| formula | symmetry | case | method | least pitch of two waveguides at 1310 nm [nm] |
|---|---|---|---|---|
| 1T-HfS2 | P-3m1 | - | MPB, on r²SCAN+rVV10 with the gap of HSE06 | 1095 |
| Li3Sc7Ge4Mo12S42 | P1, #1 | gap: HSE06, wavelength: 1310, height: 262 | MPB, on r²SCAN with the gap of HSE06 | 982 |